Calculated properties

We ran r2SCAN+rVV10//rev-vdW-DF2 on the SiCl4 adsorbate on Rh(100) (remark: the same calculation in rev-vdW-DF2 missed its lab check) and found that its adsorption energy (negative if bound) is -0.86 eV and its formation energy (against HCl(g), SiH4(g) and H2(g)) is -4.18 eV. We ran HSE06 hybrid DFT on nitrogen vacancy near the interface of (0001)-oriented Al0.25Ga0.75N with Al2O3 (3.5 Å into Al0.25Ga0.75N from interface 2, N-face Al0.25Ga0.75N (000-1) / Al2O3, 4-fold Ga coordination) (remark: one site in one model; a metastable level; not converged with the cell's size; this method missed its lab check) and found that its transition level above valence band of Al0.25Ga0.75N (+3/+2) is 1.23 eV, its transition level below conduction band of Al0.25Ga0.75N (+3/+2) is 2.49 eV, its transition level above valence band of amorphous Al2O3 (+3/+2) is 2.27 eV and its transition level below conduction band of amorphous Al2O3 (+3/+2) is 3.17 eV. We ran r2SCAN+rVV10 on a surface Ga atom (bonded to 2 As, and to O of the adsorbate; 0.5 Å below the adsorbate-free surface's top heavy atom) beside reacted H2O2 (split into H2O (on Ga) and O (on As and Ga)) on GaAs(110) (clean surface) (adsorbed at an areal density of 0.74/nm²) (remark: other products may be lower) and found that its shortest bond length Ga-As is 2.37 Å, its longest bond length Ga-As is 2.39 Å and its bond length Ga-O (to the adsorbate) is 1.82 Å. When zinc blende Al0.75Sc0.25N with Mg on 2.08% of the cation sites and Zr on 2.08% of the cation sites (stress-free, one quasi-random Al34Sc12ZrMgN48 cell) is calculated with r2SCAN+rVV10, the effective coordination number of Al is 4.0, the mean bond length of Al is 1.908 Å, the effective coordination number of Sc is 4.0, the mean bond length of Sc is 2.067 Å, the effective coordination number of Mg is 4.0 and the mean bond length of Mg is 2.052 Å. We ran PBE0-D3(BJ)/SMD//B3LYP-D4 with 12 explicit outer waters on the reaction [La(HO2)2(H2O)5]⁺ ⇌ [La(HO2)2(OH)(H2O)3] + H2O + H⁺ in aqueous solution (ligand, in any protonation state: peroxide) (remark: the same calculation in ωB97M-V/SMD missed its lab check; the method's mean absolute error on like measurements is 2.2 log units) and found that its pKa at 25 °C is 9.3. We ran r2SCAN meta-GGA on interfacial Cu at coincident Ir(111)/TiN(001) (substitutional on Ir (1.0 Å from the interface plane, one solute per 1.02 nm²), 16:11 commensurate cells, misorientation 4.3°, TiN strains 3.6% and 0.3%) (remark: not checked against measurements; an idealized interface, with no sites tried inside the TiN) and found that its segregation energy from a substitutional site in bulk Ir (negative if bound) is -0.29 eV. When the Ga–vacancy complex (GaHf–VO) in ordered Hf0.5Zr0.5O2 in Pc, monoclinic (polar orthorhombic phase, Hf and Zr in alternate (001) planes, charge +2, spin 1/2, on the O site with 2 Hf and 1 Zr at a mean 2.11 Å, about C1 symmetry, nucleus: O with 2 Zr at 2.13 to 2.45 Å and 2 Hf at 2.18 to 2.25 Å, 2.79 Å from the atom with the most spin) is calculated with HSE06 hybrid DFT, the principal ¹⁷O hyperfine value (smallest in size) is -0.74 MHz, the principal ¹⁷O hyperfine value (middle in size) is -0.81 MHz, the principal ¹⁷O hyperfine value (largest in size) is -17.1 MHz and the core-polarization part of the isotropic ¹⁷O hyperfine coupling is 4.40 MHz. We ran r2SCAN meta-GGA on an In atom (bonded to 4 O and 1 H; to 5 O without the defect; 1.86 Å from the defect) at interstitial H (charge -1; as H on metal; nearest metals Zn at 1.6 Å, In at 1.9 Å, Ga at 2.8 Å, In at 2.9 Å and Ga at 3.0 Å) in non-crystalline In–Ga–Zn oxide with [In]:[Ga]:[Zn] = 4:1:1 (remark: not checked against measurements; a learned potential made the glass; usually not the lowest form at this charge; includes a lasting rearrangement of the glass; without the cell's charged background, about 0.2 eV higher per unit of positive charge; with the core hole its sign may differ) and found that its initial-state In 1s binding-energy shift (relative to its element's mean in the defect-free film) is 0.23 eV and its initial-state In 1s binding-energy shift (relative to the same atom without the defect) is 0.42 eV.